crystal	symmetry	case	theory	electronic DOS in a window of about ±0.2 eV centered on the Fermi energy [states/eV per atom]
CuBiOTe(1 0 0) slab	P4/nmm	film 4.0 angstroms in thickness	PBE+D3	0.141